Calculated properties

## SrAs2O6 [P-31m]
DFT-r2SCAN results
remark: without LO-TO splitting
highest zone-center phonon: 751 cm-1

## delafossite CuRhO2 [R-3m], temperature: 300, mass of: O, mass: 32.0
Boltzmann equation in r2SCAN, with O's mass set to 32 results
share of the lattice thermal conductivity that is tunnelling between modes at 300 K by the Boltzmann equation in r2SCAN, with one element's mass changed: 0.0 %
share of the heat-carrying phonons' scattering that is by four-phonon collisions at 300 K by the Boltzmann equation in r2SCAN, with one element's mass changed: 16 %
free path beyond which half of the heat is carried at 300 K by the Boltzmann equation in r2SCAN, with one element's mass changed: 84.2 nm

## CaSn2F6 [Pnnm]
DFT-r2SCAN results
computed least direct gap: 4.40 eV
computed band gap with spin-orbit coupling: 4.26 eV

## NaPaO3 [R3c]
DFT-HSE06 results
computed band gap: 5.15 eV